Calculated properties

Task: estimate the r2SCAN ΔSCF result for the mean line of the regular N atoms inside the electrode in a stack of monoclinic HfO2(010) between TiN(001) electrodes (remark: one small model of the interface; the stack has a lower, rebuilt form).
Answer: core-level N 1s binding energy (from the Fermi level, calibrated to one measured line) 397.03 eV

Q: What does LAK + defect scattering theory give for the point defect Si_{Al} in Al3Sc (Pm-3m) (remark: not checked against measurements)?
A: The residual resistivity in the dilute limit is 1.49 μΩ cm per at.%.

Task: estimate the PBE0-D3(BJ) result for the gas-phase reaction Ru(acnac)2 → Ru(acnac) + acnac (acnac: 4-methylamino-3-penten-2-onato) (remark: not checked against measurements).
Answer: bond dissociation enthalpy at 298 K 435.3 kJ/mol and reaction entropy at 298 K and 1 bar 232 J/(mol K)

Task: estimate the rev-vdW-DF2 result for the reaction Ti(N(CH3)2)4* → Ti(N(CH3)2)3* + N(CH3)2* on Si-terminated C54-TiSi2(111) precovered with 17.6 Ti per nm² (1.82 nm² cell) (remark: the barrier may be too high, as the path starts above the reactants' lowest state; the program warned about an electronic state).
Answer: Ti-N distance in the transition state (breaking bond) 2.59 Å, magnitude of the transition state's imaginary frequency (rigid slab) 21 cm-1, net Bader charge on the adsorbate in the transition state -1.38 e and zero-point correction to the forward barrier -0.04 eV

Q: What does B3LYP-D4/C-PCM with no outer waters give for [TaF(OH)5]− in water (octahedral, singlet)?
A: The O-H bond length of the most positive H is 0.968 Å, the zero-point energy is 170.1 kJ/mol and the coordination number of Ta is 6.

Q: What does r2SCAN+rVV10 give for CF2 adsorbed on a bare TiN(100) slab (coverage 0.86 per nm², intact)?
A: The net Bader charge on the adsorbate is -0.35 e and the work function change on adsorption is 0.54 eV.

Task: estimate the DFT-r2SCAN result for Co-doped Σ5 (001) twist grain boundary in fcc Cu (one solute atom per 0.64 nm²) (remark: this method missed its lab check).
Answer: segregation energy from a substitutional site in bulk Cu (negative if bound) (most stable site) -0.07 eV

Q: What does DFT-HSE06 give for near-interface trivalent germanium (two Ge back bonds, one O back bond), HfO2 on Ge(001) (0.3 Å into the Ge from interface 2, the lower (001) face of Ge against HfO2) (remark: one site in one model; this method failed its lab check on Si and SiC)?
A: The transition level above valence band of Ge (0/-1) is 0.03 eV.

Q: What does PBEsol + Boltzmann transport with a constant mean free path give for LaPt (Cmcm) (r2SCAN structure, axes a < c < b) (remark: the same calculation in r2SCAN missed its lab check)?
A: The ordinary weak-field Hall coefficient at 295 K (negative if electron-like) (field along a) is -1.44 ×10⁻¹⁰ m³/C, the ordinary weak-field Hall coefficient at 295 K (negative if electron-like) (field along b) is -0.360 ×10⁻¹⁰ m³/C, the ordinary weak-field Hall coefficient at 295 K (negative if electron-like) (field along c) is -0.474 ×10⁻¹⁰ m³/C and the ordinary weak-field Hall coefficient at 295 K (negative if electron-like) (averaged over directions) is -0.759 ×10⁻¹⁰ m³/C.

Task: estimate the DFT-r2SCAN result for the point defect Mg_{Hf} in ordered Hf0.5Zr0.5O2 (Pc) (polar orthorhombic phase, Hf and Zr in alternate (001) planes, charge -2, atom: O with 2 Zr at 2.07 to 2.21 Å, 1 Hf at 2.15 Å and 1 Mg at 2.29 Å, 2.3 Å from the defect).
Answer: Bader charge of O (ground state) -1.37 e and change in the Bader charge of O (from the perfect crystal) -0.03 e

Task: estimate the r2SCAN-D4//ωB97X-D3(BJ) result for the gas-phase dissociative ionization e⁻ + Ru(CO)3(py) → Ru(CO)3 + pyridine⁺ + 2 e⁻ (py: pyridine) (remark: not checked against measurements).
Answer: thermochemical threshold energy at 0 K 10.53 eV

Q: What does HISS + transition-state theory with a kT/h prefactor give for a Ge dangling bond (backed by two Ge and one O) near the interface of GeO2 on Ge(001) (0.9 Å into the Ge from interface 1, total charge 0, reaction: Ge-H + H′2 → Ge-H′ + HH′) (remark: one path at one site in one model; an end point may not be fully relaxed; more than one step, with one saddle converged; not checked against measurements)?
A: The log10 of the zero-point-corrected forward rate per second (at 125 °C) is -22.5, the log10 of the zero-point-corrected forward rate per second (at 400 °C) is -7.8, the log10 of the zero-point-corrected reverse rate per second (at 125 °C) is -24.5 and the log10 of the zero-point-corrected reverse rate per second (at 400 °C) is -9.0.

Task: estimate the HSE06 on r2SCAN geometries result for the (110) antiphase boundary in ZnSe (F-43m) (after sliding sideways from the ideal structure, with 2×10²⁰ free holes per cm³) (remark: not checked against measurements; the cell has little or no gap).
Answer: fault energy 1903 mJ/m²

Task: estimate the r2SCAN+rVV10//rev-vdW-DF2 result for MoO2Cl2 adsorbed on Mo(110) precovered with 5.3 Cl per nm² (1.12 nm² cell) (remark: the same calculation in rev-vdW-DF2 missed its lab check on clean surfaces; the layer rearranges into a higher form than its reference, and a lower one may exist; an adsorbed state may be short-lived; it may split as it lands).
Answer: adsorption energy (negative if bound) -4.14 eV and change in adsorption energy from the clean surface (positive if weaker) 1.43 eV

Q: What does rev-vdW-DF2 give for the Al(C2H5)3Cl* fragmentation step giving Al(C2H5)2Cl* + C2H5* on a CoAl(110) slab with an Al/Co mixed termination (remark: this method missed its lab check; close to its periodic image, so may depend on the cell's size; the barrier may be too low, as DFT didn't follow the whole path)?
A: The activation barrier from the adsorbed reactant is 0.08 eV.

Task: estimate the ωB97M-V/SMD//B3LYP-D4 result for the second transition state in the aqueous cleavage of the Si-C bond of Si(OH)F2-CH2SiH3 (a cluster model of SiC or SiCO) by F⁻ (3 further explicit waters, etchant at 1 mol/L, associative path; at this point: Si-O forms, Si-C breaks and H transfer).
Answer: Si-C Wiberg bond order (bond to the leaving group) 0.32, intrinsic atomic orbital charge on the central Si 1.94 e, intrinsic atomic orbital charge on the leaving C -1.10 e and Si-O Wiberg bond order (forming bond) 0.42

Q: What does B2GP-PLYP-D3(BJ)//ωB97X-D3(BJ) give for the gas-phase dissociative electron attachment e⁻ + HfCl4(PMe3) → HfCl3(PMe3) + Cl⁻ (remark: not checked against measurements)?
A: The thermochemical threshold energy at 0 K is 1.65 eV.

Task: estimate the DFT-r2SCAN result for an O atom (bonded to 2 In and 1 Zn; 3.07 Å from the defect) at an O vacancy holding one H (charge +1; as H on metal; the missing O was bonded to 1 Ga and 2 Zn; nearest metals Zn at 1.7 Å, Zn at 1.8 Å, Ga at 2.6 Å, Zn at 3.1 Å and Ga at 3.2 Å) in amorphous mixed oxide of indium, gallium and zinc in the atomic proportions 1:1:2 (remark: not checked against measurements; a learned potential made the glass; without the cell's charged background, about 0.2 eV higher per unit of positive charge; with the core hole its sign may differ).
Answer: initial-state O 1s binding-energy shift (relative to its element's mean in the defect-free film) -0.70 eV and initial-state O 1s binding-energy shift (relative to the same atom without the defect) -0.05 eV

Task: estimate the rev-vdW-DF2 result for CHNCHC adsorbed on Co/Si-terminated CoSi(100).
Answer: shortest bond from adsorbate C to surface Si 1.82 Å, shortest bond from adsorbate C to surface Co 2.02 Å, shortest bond from adsorbate N to surface Co 1.95 Å, C-C bond length within the adsorbate 1.42 Å, C-H bond length within the adsorbate 1.10 Å and longest C-N bond length within the adsorbate 1.37 Å

Task: estimate the DFT-r2SCAN result for Si at the Rh/TaN coincidence phase boundary, (111) plane of Rh against the Ta-terminated (0001) plane of WC-type TaN (substituting for Rh 3.3 Å from the interface plane, one solute atom per 1.00 nm², matched at 16:13 surface cells, rotated by 13.9°, TaN strained by 1.5% and 1.5%) (remark: not checked against measurements; an idealized interface, with no sites tried inside the TaN).
Answer: segregation energy from a substitutional site in bulk Rh (negative if bound) 0.07 eV

Q: What does transition-state theory on r2SCAN+rVV10 give for the etch step O2(g) → O (on 1 Ir) + O (on 3 Ir) (O2 breaking its O-O bond) on (111)-oriented iridium with a clean surface (1.02 nm² cell) (remark: not checked against measurements)?
A: The log10 of the rate constant of crossing the barrier in s⁻¹ (from the adsorbed state, 25 °C) is 11.0 and the log10 of the rate constant of crossing the barrier in s⁻¹ (from the adsorbed state, 250 °C) is 11.9.

Q: What does PBE0-D3(BJ)/SMD//B3LYP-D4 give for the aqueous cleavage of the Al-F bond of AlF2(H2O)3-F by F⁻ (3 further explicit waters, etchant at 1 mol/L, a path on which the metal first binds the new group) (remark: this method missed its lab check; the change with temperature is unreliable; ωB97M-V's barriers on metals are below measured ones)?
A: The log10 of the Eyring rate per bond in s⁻¹ (80 °C, 1 mol/L of etchant) is 5.6.

Q: What does ωB97M-V without VV10//ωB97X-D3(BJ) give for gaseous SnMe2Et (name: ethyldimethyltin)?
A: The dipole moment is 0.33 D.

Task: estimate the DFT-HSE06 result for the point defect Mn_{i} in ordered Ge0.25Si0.75 (P-4m2) (an ordered alloy).
Answer: distance from the Mn atom to its nearest neighbour, Si (charge +2) 2.49 Å and distance from the Mn atom to its nearest neighbour, Si (charge +1) 2.47 Å